First-principles data

- NaLi2Zr3Rh3Sn3 in Imm2, no. 44, at 3 GPa: r²SCAN+rVV10+SOC volume 16.6 Å³ per atom
- hexagonal NbB2, sheared by +3.6% between the [11-20] and [0001] axes: DFT (LDA) density of states within about 0.2 eV of the Fermi level 0.321 states/eV per atom, mean Fermi velocity 8.460 10⁵ m/s, energy relative to the unstrained cell 9.117 meV/atom, shear stress 9.025 GPa